Computed values

When osmium substituting for zirconium in m-zirconia (charge -3, spin 1/2, about C1 symmetry, nucleus: Zr with 7 O at 2.10 to 2.25 Å, 2.9 Å from the atom with the most spin) is calculated with r2SCAN on HSE06 geometries (remark: hardly checked against measurements for such a metal; this charge is never the stable one; the isotropic part is numerically unsure by about 3 MHz; the isotropic part lacks core polarization; in a test radical the isotropic part was over 25% off the all-electron value), the isotropic hyperfine parameter a for zirconium-91 is -2.11 MHz.